| formula | symmetry | theory | elastic constant (C45) [GPa] | elastic constant (C46) [GPa] | elastic constant (C56) [GPa] |
|---|---|---|---|---|---|
| C8H8HoNO9 | P-1 | r²SCAN+rVV10 | -3.4 | 1.0 | -5.2 |